Calculations on tricarbonyl(2,3-dimethylbutadiene)ruthenium adsorbed on TiN(111):NH (one NH in each N site of the next layer to grow) (0.93 nm² cell) with transition-state theory on rev-vdW-DF2//r2SCAN+rVV10 (remark: not checked against measurements) yield a log10 of the rate constant for non-dissociative desorption in s⁻¹ at 150 °C of 12.8.
With transition-state theory on optB88-vdW//r2SCAN+rVV10, we obtain for bis(N,N'-diisopropylacetamidinato)cobalt adsorbed on a full inhibitor layer of (dimethylamino)trimethylsilane (bound by SiMe3(NMe2) + H* → SiC3H9* + C2H7N; 0.7 per nm²) on SiOCH, modeled as methylated amorphous SiO2 with 2.8 Si-CH3 and 1.4 OH per nm² (1.45 nm² cell) (remark: not checked against measurements; one patch of a glass that a learned potential made; the slab may have a lower form; with estimated vibrations) a log10 of the rate constant for non-dissociative desorption in s⁻¹ at 150 °C of 6.7, a log10 of the rate constant for non-dissociative desorption in s⁻¹ at 250 °C of 9.3 and a log10 of the rate constant for non-dissociative desorption in s⁻¹ at 350 °C of 11.0.